Mg3Se2S in Cc by Boltzmann equation in r²SCAN -> ratio of maximum to minimum directional lattice thermal conductivity at 300 K from the Boltzmann transport equation with the r2SCAN functional 1.22, smallest principal value of the lattice thermal conductivity tensor at 300 K from the Boltzmann transport equation with r²SCAN 11.61 W/mK, mean ratio of phonon line width to phonon frequency at 300 K (DFT-BTE, r2SCAN) 0.74 %, lattice thermal conductivity (κxx + κyy + κzz)/3 at 300 K in r2SCAN 12.8 W/mK
ordered Sn0.5Ge0.5Se in Pm, #6 by Boltzmann equation in r²SCAN+rVV10 (remark: without scattering by electrons) -> ratio of maximum to minimum directional lattice thermal conductivity at 300 K from the Boltzmann transport equation with the r2SCAN functional 1.56, smallest principal value of the lattice thermal conductivity tensor at 300 K from the Boltzmann transport equation with r²SCAN 1.42 W/mK, isotropically averaged lattice contribution to the thermal conductivity at 300 K (vdW-corrected r2SCAN) 1.77 W/mK
stannite Cu2HgGeTe4 in I-42m, #121 by Boltzmann equation in r²SCAN (remark: without scattering by electrons) -> ratio of maximum to minimum directional lattice thermal conductivity at 300 K from the Boltzmann transport equation with the r2SCAN functional 1.25, smallest principal value of the lattice thermal conductivity tensor at 300 K from the Boltzmann transport equation with r²SCAN 2.21 W/mK, average lattice thermal conductivity at 300 K from the Boltzmann transport equation with r2SCAN 2.57 W/mK
Mg2ZnTe3 in Cc, #9 by Boltzmann equation in r²SCAN+rVV10 -> ratio of maximum to minimum directional lattice thermal conductivity at 300 K from the Boltzmann transport equation with the r2SCAN functional 1.13, smallest principal value of the lattice thermal conductivity tensor at 300 K from the Boltzmann transport equation with r²SCAN 9.45 W/mK, mean ratio of phonon line width to phonon frequency at 300 K (DFT-BTE, r2SCAN) 0.95 %, isotropically averaged lattice contribution to the thermal conductivity at 300 K (vdW-corrected r2SCAN) 9.98 W/mK
ordered In0.125Al0.875As in F-43m, #216 by Boltzmann equation in r²SCAN+rVV10 -> ratio of maximum to minimum directional lattice thermal conductivity at 300 K from the Boltzmann transport equation with the r2SCAN functional 1.00, smallest principal value of the lattice thermal conductivity tensor at 300 K from the Boltzmann transport equation with r²SCAN 35.88 W/mK, mean ratio of phonon line width to phonon frequency at 300 K (DFT-BTE, r2SCAN) 0.33 %, isotropically averaged lattice contribution to the thermal conductivity at 300 K (vdW-corrected r2SCAN) 35.9 W/mK
CaRuO4 in P2/c by Boltzmann equation in r²SCAN (remark: without scattering by spins) -> ratio of maximum to minimum directional lattice thermal conductivity at 300 K from the Boltzmann transport equation with the r2SCAN functional 1.59, smallest principal value of the lattice thermal conductivity tensor at 300 K from the Boltzmann transport equation with r²SCAN 2.95 W/mK, average lattice thermal conductivity at 300 K from the Boltzmann transport equation with r2SCAN 3.74 W/mK, mean phonon thermal conductivity κph at 300 K and 50 nm grain size calculated with the r2SCAN functional 2.7 W/mK
LuFe2ScO6 in P3, #143 by Boltzmann equation in r²SCAN (remark: without scattering by spins) -> ratio of maximum to minimum directional lattice thermal conductivity at 300 K from the Boltzmann transport equation with the r2SCAN functional 1.03, smallest principal value of the lattice thermal conductivity tensor at 300 K from the Boltzmann transport equation with r²SCAN 6.72 W/mK, average lattice thermal conductivity at 300 K from the Boltzmann transport equation with r2SCAN 6.79 W/mK
MgCdSeS in P3m1, #156 by Boltzmann equation in r²SCAN+rVV10 -> ratio of maximum to minimum directional lattice thermal conductivity at 300 K from the Boltzmann transport equation with the r2SCAN functional 1.45, smallest principal value of the lattice thermal conductivity tensor at 300 K from the Boltzmann transport equation with r²SCAN 6.96 W/mK, r2SCAN+vdW average phonon linewidth-to-frequency ratio at 300 K 1.5 %, average lattice thermal conductivity at 300 K from the Boltzmann transport equation with r2SCAN 9.04 W/mK